First-principles data

r²SCAN+D3(BJ) run on orthorhombic Tl2O2ClI [Pmm2], (001) in-plane biaxial strain of +3.6%, no out-of-plane cell relaxation (remark: without LO-TO splitting) finished: highest zone-center phonon = 481 cm-1
HSE06 run on orthorhombic HfIr2Ga [Fmmm] finished: density of states within about 0.4 eV of the Fermi level = 0.171 states/eV per atom
r2SCAN run on Sr2MnZnO2Se2 [Cm] finished: density = 4.799 g/cm³, mean distance to the nearest neighbour = 2.189 Å, lattice constant a = 7.004 Å, lattice constant b = 4.047 Å, lattice constant c = 11.85 Å, β of the conventional cell = 90.08 °
mBEEF run on tetragonal Ta2CuAl5 [P4/mmm] finished: density of states within about 0.2 eV of the Fermi level = 0.514 states/eV per atom